Simulation summary

When monoclinic SrTiGeO5 in C2/c is calculated with r2SCAN, the bulk modulus is 126 GPa.
We ran PBE on cubic Co2BS4 in Fd-3m and found that its net magnetic moment is 0.00 μB per atom.
When hexagonal ThCo3Zn2 in P6/mmm is calculated with r2SCAN, the volume is 15.4 Å³ per atom.
When LaFeReO6 in P1 is calculated with r2SCAN, the formation energy is -2.26 eV per atom.
When hexagonal Zr5Sb3 in P6_3/mcm (spin polarisation off) is calculated with r2SCAN, the formation energy is -0.76 eV per atom.
We ran r2SCAN on LuIn4 in C2/m (no spin) and found that its formation energy is -0.32 eV per atom.
When orthorhombic Tb3O4I in Cmcm is calculated with PBE, the density is 7.51 g/cm³ and the energy above competing phases is 14 meV/atom.
We ran r2SCAN on Ta4Re2GeB in P4/mmm and found that its density is 15.86 g/cm³, its energy above competing phases is 666 meV/atom, its cohesive energy is 7.02 eV/atom and its states at Fermi level is 0.55 per eV per atom.